ZnCdSe4 (P21/c), +6.75% shear strain between [001] and [010]
functional: r²SCAN
reciprocal of the direction-averaged inverse hole effective mass: 0.413 m₀
strain energy: 10.20 meV per atom
shear stress σs: 2.127 GPa

Cu2AuInTiSe4 (P-42m, tetragonal)
functional: GGA-PBEsol
formation energy from the elements: -0.4 eV atom⁻¹

GeHf4C4Sn (I-4, tetragonal)
functional: MGGAC
electron band mass: 1.33 m₀

Hf2ZrTiO8 (Pm, monoclinic), +1% axial strain in the [001] direction
functional: GGA-PBEsol
longest center-to-vertex distance in the Ti coordination polyhedron: 2.009 Å
avg. transverse strain εT: -0.419 %

Nb7Ni (R-3m)
functional: GGA-PBEsol
bulk modulus B0: 185 GPa

Li2BaSnO4 (I-42m, tetragonal)
functional: GGA-PBEsol
atomic volume: 14 Å³/atom

InGa6N4As3 (R3m, rhombohedral)
functional: rev-vdW-DF2
near-Fermi-level density of states (DOS, window half-width ≈ 0.4 eV): 0.111 states/eV per atom

Al2SiSe (I-42d, tetragonal), under 4 GPa
functional: DD-RSH-CAM
calculated direct gap Eg,dir: 1.875 eV

Sr2ScRuO6 (P4/mmm)
functional: optB86b-vdW+SOC
near-Fermi-level density of states (DOS, window half-width ≈ 0.2 eV): 0.679 states/eV per atom

Sb4SSe3Te2 (R3m, rhombohedral), -3% biaxial (0001) strain at constant perpendicular cell length
functional: HSE06+D3
average distance from each atom to its closest neighbor: 2.814 Å
minimum first-shell coordination distance d_min of Se: 2.753 Å
longest center-to-vertex distance in the Se coordination polyhedron: 2.960 Å

Sr2Fe4GeP3 (Amm2, orthorhombic)
functional: r²SCAN
cell parameter a: 5.478 Å
b-axis lattice constant: 5.479 Å
lattice parameter c: 11.07 Å
ρ_calc: 5.639 g/cm3
average distance from each atom to its closest neighbor: 2.388 Å

Hf4Ru5In (P4/mmm, tetragonal)
functional: GGA-PBEsol
formation energy from the elements: -0.6 eV atom⁻¹

Cd2HgZn2Te5 (R3m, rhombohedral)
functional: r²SCAN
atomic volume: 33 Å³/atom

Sc7Ni2Te2 (Imm2, orthorhombic), +1.5% axial strain in the [100] direction
functional: r²SCAN
near-Fermi-level density of states (DOS, window half-width ≈ 0.4 eV): 0.854 states/eV per atom
strain energy: 1.522 meV per atom
stress along the uniaxial loading direction (positive for tension): 1.417 GPa

B4P3Bi (Amm2, orthorhombic)
functional: DFT-LDA
near-Fermi-level density of states (DOS, window half-width ≈ 0.2 eV): 0.024 states/eV per atom

tetragonal SrHfO3 (I4/mcm)
functional: GGA-PBEsol
atomic volume: 13 Å³/atom